Computed values

When the band of the rock of CH3 bonded to C (mixed with the C-C stretch of CH3 bonded to C; the higher in wavenumber of 2 such; 3 modes per cell) at the reacting site after the step Si-H* + Hf(NEtMe)4 → Si-Hf(NEtMe)3* + HNEtMe on H-terminated Si(111) (one H per surface Si atom) (1.2 nm² supercell) is calculated with PBEsol (remark: not checked against measurements; the product may have lower forms), the integrated IR absorption intensity per cell, polarised along the surface normal is 1.3 km/mol.

We ran rev-vdW-DF2 on the band of the O-H stretch of hydrogen-bonded OH bonded to Si (the higher in wavenumber of 2 such; one mode per cell) at the reacting site before the step O-H* + O-SiH3* → (O)2SiH2* + H2 (earlier: SiH3(NiPr2) binds at O-H and loses NiPr2 as HNiPr2) on amorphous SiO2 with 4.1 OH per nm² (1.5 nm² cell) (remark: not checked against measurements; one small patch, and a learned potential made the glass) and found that its integrated IR absorption intensity per cell, polarised along the surface normal is 17 km/mol.